Computed values

We ran r2SCAN+rVV10 on a shorted capacitor of polar (Pca21) Hf0.5Zr0.5O2 (111) between Pt(111) electrodes (6 cation planes thick, ordered alloy, fcc Pt strained to fit the film, abrupt single-domain model, polarization counted from cubic fluorite, polarized from bottom to top, with one O vacancy just under cation plane 6 from the bottom (by its place in the cubic fluorite), on a site that is fourfold in the bulk, one per 45 Å², neutral cell, planes counted from the interface that the polarization points away from) (remark: not checked against measurements; an electrode reconstructed) and found that its density of states at the Fermi level in cation plane 1 is 0.030 per eV per cation, its density of states at the Fermi level in cation plane 2 is 0.0019 per eV per cation, its density of states at the Fermi level in cation plane 3 is 0.00012 per eV per cation, its density of states at the Fermi level in cation plane 4 is 0.00023 per eV per cation, its density of states at the Fermi level in cation plane 5 is 0.0039 per eV per cation and its density of states at the Fermi level in cation plane 6 is 0.064 per eV per cation.